Simulation summary

Calculations on the Σ5 (210)[001] symmetric tilt GB in CsCl-type RuAl with Ru on Al sites (2.51 solute atoms/nm²) with LDA (remark: the functionals differ on the solute's moment) yield a magnetic moment of the Ru solute of 0.00 μB.